First-principles data

formula & symmetry & system & method & remark & result \\
\hline
IrNi7GeSi7 & Pm & - & LDA & - & D(E) averaged from about 0.4 eV below to about 0.4 eV above EF 0.286 states/eV per atom \\
potassium hexabromotellurate & P21/c & S-for-Br substitution (site 2 of 3), 1 in 24 & PBEsol & - & net μ_spin per cell 0.994 Bohr magnetons; highest spin moment of any atom 0.211 Bohr magnetons \\
In3Al2P3Sb2(010) & Cm & 8.4 Å film & PBEsol+D3(BJ) & doubtful: it includes the strain energy of another functional's geometry & E_surf 0.83 J/m^2 \\
CaZn2 & P63/mmc & Ga-for-Zn substitution (6-fold site), 1 in 24 & GAM & - & D(E) averaged from about 0.4 eV below to about 0.4 eV above EF 0.496 states/eV per atom \\
CdZn3Se2Te2 & R3m & (11-20) surface, 10.5 Å film & Stillinger-Weber (force field) & - & E_surf 0.76 J/m^2 \\
CaPtSiGe2 & I4mm & Sc substituting for Ca, 1 in 5 & PBEsol & - & D(E) averaged from about 0.4 eV below to about 0.4 eV above EF 0.313 states/eV per atom \\
Mg2HgSe3(010) & Cc & 6.4 Å film & MVS & - & ionisation energy 6.40 eV \\
ordered In0.25Ga0.75N & R3m & Zn-for-In substitution, 1 in 4 & HSE06 & doubtful: it includes the strain energy of another functional's geometry & energy of substitution 1.04 eV \\